Computed values

| Crystal | Symmetry | System | Method | Remark | Result |
|---|---|---|---|---|---|
| Ag2S3Si | P2_1/c | - | Boltzmann equation in r²SCAN+rVV10 | - | average relative linewidth ⟨Γ/ω⟩ at 300 K from the r2SCAN phonon Boltzmann equation 13.61 % |
| tetradymite-type SSb2Te2 | - | - | Boltzmann equation in r²SCAN+rVV10 | - | average relative linewidth ⟨Γ/ω⟩ at 300 K from the r2SCAN phonon Boltzmann equation 5.06 % |
| MnGe2Se4 | R-3m | - | Boltzmann equation in r²SCAN+rVV10 | - | average relative linewidth ⟨Γ/ω⟩ at 300 K from the r2SCAN phonon Boltzmann equation 1.37 % |
| CuHgInTe3 | C222_1 | temperature: 300 | Boltzmann equation in r²SCAN | - | average relative linewidth ⟨Γ/ω⟩ at 300 K from the r2SCAN phonon Boltzmann equation 3.25 %; off-diagonal fraction κOD/κL at 300 K (BTE, r2SCAN) 5.84 % |
| AgBa2InO4 | P4/mbm | temperature: 300 | Boltzmann equation in r²SCAN | - | average relative linewidth ⟨Γ/ω⟩ at 300 K from the r2SCAN phonon Boltzmann equation 11.56 % |
| AuK2Sb | Cmcm | - | Boltzmann equation in r²SCAN | - | average relative linewidth ⟨Γ/ω⟩ at 300 K from the r2SCAN phonon Boltzmann equation 8.25 % |
| Ni3Ga7 | Im-3m | temperature: 300 | Boltzmann equation in r²SCAN | - | average relative linewidth ⟨Γ/ω⟩ at 300 K from the r2SCAN phonon Boltzmann equation 3.58 %; off-diagonal fraction κOD/κL at 300 K (BTE, r2SCAN) 12.02 % |
| Mn4RhS8 | R3m | temperature: 300 | Boltzmann equation in r²SCAN | - | average relative linewidth ⟨Γ/ω⟩ at 300 K from the r2SCAN phonon Boltzmann equation 1.39 %; off-diagonal fraction κOD/κL at 300 K (BTE, r2SCAN) 3.55 % |
| F16Mn7 | R-3 | - | Boltzmann equation in r²SCAN | - | average relative linewidth ⟨Γ/ω⟩ at 300 K from the r2SCAN phonon Boltzmann equation 13.85 % |
| silicon monotelluride | R3m | temperature: 300 | Boltzmann equation in r²SCAN+rVV10 | - | average relative linewidth ⟨Γ/ω⟩ at 300 K from the r2SCAN phonon Boltzmann equation 2.04 %; off-diagonal fraction κOD/κL at 300 K (BTE, r2SCAN) 1.56 % |
| NaB3H8 | Pmn21 | - | Boltzmann equation in r²SCAN+rVV10 | - | average relative linewidth ⟨Γ/ω⟩ at 300 K from the r2SCAN phonon Boltzmann equation 19.40 % |
| Ag2HgSe2SiTe2 | C2 | - | Boltzmann equation in r²SCAN | - | average relative linewidth ⟨Γ/ω⟩ at 300 K from the r2SCAN phonon Boltzmann equation 10.45 % |
| galena (lead(II) sulfide) | - | - | Boltzmann equation in r²SCAN | - | average relative linewidth ⟨Γ/ω⟩ at 300 K from the r2SCAN phonon Boltzmann equation 14.06 % |
| europium thioaluminate | Fddd | temperature: 300 | Boltzmann equation in r²SCAN | - | average relative linewidth ⟨Γ/ω⟩ at 300 K from the r2SCAN phonon Boltzmann equation 1.66 %; off-diagonal fraction κOD/κL at 300 K (BTE, r2SCAN) 13.85 % |
| K12Rb2Se7 | P-6 | - | Boltzmann equation in r²SCAN | - | average relative linewidth ⟨Γ/ω⟩ at 300 K from the r2SCAN phonon Boltzmann equation 13.15 % |
| O14P2Pb3TeZn3 | P321 | - | Boltzmann equation in r²SCAN | - | average relative linewidth ⟨Γ/ω⟩ at 300 K from the r2SCAN phonon Boltzmann equation 11.17 % |
| potassium hydrogen sulfide | P2_1/m | - | Boltzmann equation in r²SCAN | - | average relative linewidth ⟨Γ/ω⟩ at 300 K from the r2SCAN phonon Boltzmann equation 44.59 % |
| MnO4Ta | P2_1/c | temperature: 300 | Boltzmann equation in r²SCAN | - | average relative linewidth ⟨Γ/ω⟩ at 300 K from the r2SCAN phonon Boltzmann equation 3.31 %; off-diagonal fraction κOD/κL at 300 K (BTE, r2SCAN) 10.54 % |
| ordered Mg0.25Hg0.75Se | P-43m | - | Boltzmann equation in r²SCAN | - | average relative linewidth ⟨Γ/ω⟩ at 300 K from the r2SCAN phonon Boltzmann equation 10.38 % |
| GeSSe | P2_1/c | - | Boltzmann equation in r²SCAN+rVV10 | relaxed again to an a axis 11% shorter than its try's | average relative linewidth ⟨Γ/ω⟩ at 300 K from the r2SCAN phonon Boltzmann equation 1.05 % |
| anti-Ruddlesden-Popper Ca4OSb2 | - | - | Boltzmann equation in r²SCAN | - | average relative linewidth ⟨Γ/ω⟩ at 300 K from the r2SCAN phonon Boltzmann equation 30.87 % |
| antiperovskite lithium oxychloride | - | - | Boltzmann equation in r²SCAN | - | average relative linewidth ⟨Γ/ω⟩ at 300 K from the r2SCAN phonon Boltzmann equation 10.57 % |
| rutile TiO2 | P42/mnm | temperature: 300, grain: 20 | Boltzmann equation in r²SCAN | - | average relative linewidth ⟨Γ/ω⟩ at 300 K from the r2SCAN phonon Boltzmann equation 20.91 % |
| Bi2GeTe4 | R-3m | - | Boltzmann equation in r²SCAN+rVV10 | - | average relative linewidth ⟨Γ/ω⟩ at 300 K from the r2SCAN phonon Boltzmann equation 8.67 % |